crystal  space group  functional  remark  result
triclinic CuV2O6  P-1  derived from Berry phases for the Born charges (r²SCAN)  -  max. principal BEC of V 6.10 e
Ca2Zn5Ge  P21/m  r2SCAN  -  E_form -0.35 eV atom⁻¹
tetragonal Fe8Ir  I4/mmm  r²SCAN, for the best-conducting or the mean polarisation  above a zero of ε1 at 2.53 eV that is too damped to count  energy ħω_pl of the lowest plasma resonance (highest-conductivity or mean polarisation) 15.87 eV
B2 OsAl(221)  -  PBEsol  -  WF 4.89 eV